First-principles data

## hexagonal Ru (No. 194), vanadium atoms randomly occupying ruthenium lattice sites, 3.1 defects per 100 lattice sites
PBEsol results
d_min(V–V): 2.69 Å
minimum interatomic distance r_min for V-Ru pairs: 2.57 Å
d_min(Ru–Ru): 2.59 Å